crystal	symmetry	system	method	calculated band gap [eV]
Hg3MgS4	P-43m, No. 215	-	Hartree-Fock	7.41
indium antimonate	C2/m, No. 12	-	SCAN+rVV10	1.42
TaInSe4	P2/c, No. 13	+1% uniaxial strain along [100]	DFT (PBEsol)	0.00
beryllium hydride	I-42d, No. 122	-2.4% uniaxial strain along [100]	GW (G0W0 from HSE06)	7.67
La4Sr3O9	R3, No. 146	-	PBEsol+D3	3.17
AlZnBO4	I-4, No. 82	+0.8% biaxial strain in the (001) plane	DD-r2SCANH	7.99
MgCd3S4	P-43m	-2.4% biaxial strain in the (001) plane	rev-vdW-DF2	1.47
RbAu3S2	P-3m1	-	B1WC	2.94
Ga2InScN4	I-4, No. 82	-	GW (G0W0 from HSE06)	3.28
half-Heusler NiZrGe	-	-	DFT (PBEsol)	0.70
SnZn2Ru4Ge	P4/mmm, No. 123	on the lattice of Ru4Zn2GaGe	hybrid DFT (HSE06)	0.00
AlCuRu2	Pmmm, No. 47	-	hybrid DFT (HSE06)	0.00